ωB97M-V//ωB97X-D3(BJ) gives the gas-phase dissociative electron attachment e⁻ + NiCl2(cod) → NiCl(cod)⁻ (rearranged) + Cl (cod: 1,5-cyclooctadiene) (remark: not checked against measurements; the double hybrid and the other functionals disagree) a thermochemical reaction threshold ΔE(0 K) of 2.16 eV. r2SCAN-D4//ωB97X-D3(BJ) gives Rh(NH2)⁻ formation by electron attachment to gas-phase RhF(NH2) with loss of a neutral fluorine atom (remark: not checked against measurements; a ground state's spin is unsure) a thermochemical reaction threshold ΔE(0 K) of 3.56 eV. r2SCAN+rVV10 gives the reaction Si-O + HF → Si-F + H-O of one molecule with one Si-O bond in SiO2 (amorphous, low density) (attack at the Si of one SiO4 unit, 1.63 Å bond picked for low final-state energy, leaving O shared by 2 Si with a bridging angle of 160°) (remark: this method missed its lab check on reaction energies; the glass is a bond-switching model) a ΔE_rxn (vs. free molecule + empty glass, negative = favourable) of -0.91 eV. PBE0-D3(BJ)/SMD//B3LYP-D4 predicts that Si–H bond scission by F⁻(aq) in the silicon model cluster SiH(SiH3)2–H (no further explicit waters, etchant at 1 mol/L) (remark: this method missed its lab check; with so few waters the separated reactants lie too high, so the etchant seems too reactive) has a Gibbs free energy of association of the separated reactants into the reactant complex at 25 °C of 16.8 kJ mol⁻¹ and a G_rel of the product complex (25 °C, reference: infinitely separated reactants) of 71.3 kJ mol⁻¹.